Calculated properties

We ran GGA-PBEsol on a neutral Y interstitial in YScTa2O8 (P2) (24-atom cell) and found that its largest displacement magnitude among host-lattice atoms is 0.635 Å.

We ran GGA-PBEsol on a neutral Cd interstitial (Cd_i) in BiCdO2Br (P2_1/m) (periodic cell with 30 atoms) and found that its largest displacement magnitude among host-lattice atoms is 0.622 Å.

When a neutral Sn interstitial (Sn_i) in CdSnTe2 (R-3m) (periodic cell with 28 atoms) is calculated with GGA-PBEsol, the largest displacement magnitude among host-lattice atoms is 0.882 Å.

When a neutral interstitial H atom (H_i) in B27 titanium monosilicide (periodic cell with 32 atoms) is calculated with r²SCAN, the largest displacement magnitude among host-lattice atoms is 0.074 Å.

We ran LDA on a neutral interstitial O atom (O_i) in GaP (gallium phosphide) (R-3m) (periodic cell with 28 atoms) and found that its largest displacement magnitude among host-lattice atoms is 0.436 Å.

When a neutral interstitial C atom (C_i) in A15 IrNb3 (periodic cell with 32 atoms) is calculated with r²SCAN, the largest displacement magnitude among host-lattice atoms is 0.383 Å.

When neutral P on the B site (PB) (next to 2 N) in B3NP2 (Imm2) (periodic cell with 30 atoms) is calculated with r²SCAN, the largest displacement magnitude among host-lattice atoms is 0.527 Å.

When a neutral C interstitial (C_i) in Pu2C3-type lanthanum sesquicarbide (periodic cell with 40 atoms) is calculated with GGA-PBE, the largest displacement magnitude among host-lattice atoms is 0.394 Å.

When a neutral interstitial Cu atom (Cu_i) in ordered Hf0.5Ti0.5O2 (Pmc2_1) (periodic cell with 24 atoms) is calculated with r²SCAN, the largest displacement magnitude among host-lattice atoms is 0.351 Å.

We ran GGA-PBEsol on a neutral interstitial N atom (N_i) in ordered Ta0.5Nb0.5P2 (Cm) (periodic cell with 36 atoms) and found that its largest displacement magnitude among host-lattice atoms is 0.194 Å.

When neutral P on the N site (PN) (next to 1 Al) in Al2InN2P (P3m1) (periodic cell with 24 atoms) is calculated with r²SCAN, the largest displacement magnitude among host-lattice atoms is 0.515 Å.

When a neutral interstitial H atom (H_i) in SnHfSe4 (P-3m1) (periodic cell with 24 atoms) is calculated with PBE+D3(BJ), the largest displacement magnitude among host-lattice atoms is 0.360 Å.

We ran GGA-PBE on a neutral interstitial Cu atom (Cu_i) in ordered CdSn0.5Ge0.5O3 (R3) (periodic cell with 40 atoms) and found that its largest displacement magnitude among host-lattice atoms is 0.256 Å.

When a neutral B interstitial (B_i) in BN (boron nitride) (P-6m2) (periodic cell with 48 atoms) is calculated with rVV10, the largest displacement magnitude among host-lattice atoms is 0.570 Å.

We ran PBE+D3(BJ) on a neutral Ga interstitial (Ga_i) in ordered In0.75Ga0.25Se (P3m1) (periodic cell with 32 atoms) and found that its largest displacement magnitude among host-lattice atoms is 0.206 Å.

We ran GGA-PBE on a neutral Cl interstitial (Cl_i) in vacancy-ordered double perovskite cesium hexachloromolybdate(IV) (Fm-3m) (periodic cell with 36 atoms) and found that its largest displacement magnitude among host-lattice atoms is 1.983 Å.

When a neutral interstitial Li atom (Li_i) in ordered Ge0.5Si2.5N4 (Pm) (periodic cell with 28 atoms) is calculated with GGA-PBEsol, the largest displacement magnitude among host-lattice atoms is 0.212 Å.

We ran GGA-PBE on a neutral interstitial H atom (H_i) in GeSi5 (P3m1) (periodic cell with 24 atoms) and found that its largest displacement magnitude among host-lattice atoms is 0.540 Å.

When a neutral interstitial H atom (H_i) in 4H-zinc sulfide (periodic cell with 32 atoms) is calculated with GGA-PBEsol, the largest displacement magnitude among host-lattice atoms is 0.582 Å.

We ran GGA-PBEsol on a neutral Al interstitial in In2GaAlN4 (Pm) (32-atom cell) and found that its largest displacement magnitude among host-lattice atoms is 0.973 Å.

We ran r²SCAN on a neutral O interstitial (O_i) in Bi2LaO4Cl (P4/mmm) (periodic cell with 32 atoms) and found that its largest displacement magnitude among host-lattice atoms is 0.193 Å.

When a neutral Ga interstitial in CuPt-ordered Ga2PAs (R3m) (28-atom cell) is calculated with GGA-PBE, the largest displacement magnitude among host-lattice atoms is 0.201 Å.

We ran r2SCAN+rVV10 on a neutral interstitial O atom (O_i) in C (carbon) (Fmmm) (periodic cell with 48 atoms) and found that its largest displacement magnitude among host-lattice atoms is 0.152 Å.

When a neutral interstitial Li atom (Li_i) in SnPb2O3 (P2_1/m) (periodic cell with 24 atoms) is calculated with rev-vdW-DF2, the largest displacement magnitude among host-lattice atoms is 0.432 Å.